According to LAK on r2SCAN geometries, Ce-doped Zn2SnO4 (P4122), 12.5% Ce_Sn, 1.5×10²¹ cm⁻³ (periodic neutral impurities, r2SCAN lattice of the undoped host, spin-orbit coupling neglected) (remark: not checked against measurements) has a mean energy of the Ce f level in the conduction band (above the valence band edge) of 2.88 eV, a bottom of the Ce f level in the conduction band (above the valence band edge) of 2.66 eV, a top of the Ce f level in the conduction band (above the valence band edge) of 3.37 eV, a filling of the Ce f level in the conduction band of 0.0 % and a share on Ce of the Ce f level in the conduction band of 93 %.